First-principles data

Crystal, System, Method, Remark, Relative enthalpy (energy) w.r.t. the AbbA BccB stacking configuration [meV per unit cell], vdW gap d_vdW (atomic plane to atomic plane) [Å]
double-layer GaS with no interlayer rotation at the halfway point of the slip between AbbA BccB and AbbA CaaC stacking orders, "at 4 GPa vertical pressure, sites listed from the bottom up, capitals for anions", optB86b-vdW, not checked against measurements, 43.36, 2.805